| crystal | space group | system | method | remark | result | measured |
|---|---|---|---|---|---|---|
| cubic CsO4I | F-43m | - | r²SCAN | - | calculated energy gap 3.24 eV | - |
| Ti2Ni2InBi | I-42d | - | HISS | - | bulk modulus B_0 136 GPa | - |
| trigonal VNbCSn | P-3m1 | - | r2SCAN+SOC | - | N(E) within ~0.2 eV of E_F 0.527 states/eV per atom | - |
| orthorhombic ordered Ga0.4Al0.6P0.8As0.2 | Imm2 | -2.4% equibiaxial strain in (010) | HSE | - | calculated minimum vertical band gap 1.931 eV | - |
| rhombohedral CaSrNF | R3m | - | r²SCAN | - | electron effective mass 0.38 mₑ | - |
| orthorhombic La4CuIn3 | Pmm2 | - | r²SCAN | - | E_f -0.47 eV/atom | - |
| Sc2N | P63mc | +3.6% biaxial strain in the (11-20) plane, other dimensions held | PET-MAD-S 1.6 (machine-learned potential) | - | strain energy per atom 27.73 meV/atom; average in-plane stress (tensile positive) 7.281 GPa | - |
| TiSn3O8 | C222 | - | GW (G0W0 from HSE06) | - | calculated energy gap 4.95 eV | - |
| trigonal AlSiCN | P3m1 | -3% equibiaxial strain in (11-20) | LDA | - | strain energy per atom 28.47 meV/atom; average in-plane stress (tensile positive) -15.02 GPa | - |
| Li6Br2ICl3 | P1 | - | r²SCAN | - | atomic volume 23.8 Å3/atom | - |
| tetragonal NiAl4 | I4/mmm | - | EAM (force field) | - | atomic volume 15.6 Å3/atom | - |
| tetragonal Ca4GeAs | P4/mmm | in the Ca4SnAs lattice | r²SCAN | - | N(E) within ~0.2 eV of E_F 0.442 states/eV per atom; direction-averaged Drude plasma frequency 2.604 eV; ħω_p,ab 2.519 eV; c-axis unscreened plasma energy 2.768 eV; direction-averaged ρλ 31.11 10⁻¹⁶ Ω m²; basal-plane ρλ 33.76 10⁻¹⁶ Ω m² | - |
| triclinic In5GaAs3PSb2 | P1 | -1.2% equibiaxial strain in (010) | r²SCAN | - | atomic volume 28.7 Å3/atom | - |
| Cu3PS4 | Pmn21 | -1.5% biaxial strain in the (010) plane, other dimensions held | GGA-PBEsol | - | calculated minimum vertical band gap 1.194 eV | - |
| monoclinic Ba2Li3Al | Cm | in the Ba2Zn3Al lattice | GGA-PBEsol | doubtful | dimensionless electron–phonon coupling λ_el-ph 0.370; 300 K electron mean free path 2.856 nm | - |
| orthorhombic Ga2AlN3 | Imm2 | +1% equibiaxial strain in (001) | GGA-PBEsol | - | strain energy per atom 1.723 meV/atom; average in-plane stress (tensile positive) 2.524 GPa | - |
| orthorhombic LaIn2 | Imma | - | r²SCAN | - | atomic volume 28.5 Å3/atom | - |
| Pt4Pd6LiCu | I4/mmm | - | r²SCAN | - | E_f -0.11 eV/atom | - |
| monoclinic CsPdBr3 | C2/m | +4.5% biaxial strain in (100), no Poisson relaxation | GGA-PBEsol | doubtful | ⟨ε_∞⟩ 3.556; static refractive index n(0) averaged over directions 1.886 | - |
| orthorhombic ordered In0.25Ga0.75Sb0.75As0.25 | Pmm2 | - | r2SCAN+SOC | doubtful: it includes the strain energy of another functional's geometry | E_f -0.25 eV/atom | - |
| Rb2K2Sr3CaSb4 | Fmm2 | - | PET-OMat-S (machine-learned potential) | - | modulus of rigidity (Hill average) 6.94 GPa; Young's modulus (Voigt–Reuss–Hill average) 18.01 GPa; highest phonon frequency at q = 0 for the cell used in the calculation 178.2 cm-1; enthalpy of mixing ΔH_mix from the P4mm end members RbKCa2Sb2 and RbKSr2Sb2 2.172 meV/atom; ν_VRH 0.297; longitudinal acoustic velocity (polycrystalline average) 2.730 km s⁻¹ | - |
| monoclinic ZnSnSbP | Cc | - | LAK | doubtful: it includes the strain energy of another functional's geometry | E_f -0.18 eV/atom | - |
| Cs2LiAlCl6 | Fm-3m | at 1.5 GPa | evGW0@r2SCAN | - | calculated energy gap 7.24 eV | - |
| hexagonal tricobalt nitride | P-6m2 | - | PET-OMat-S (machine-learned potential) | - | E_f 0.13 eV/atom | Co3N (P6322): formation enthalpy = 8.4 kJ/mol, or 0.0218 eV/atom (298 K) |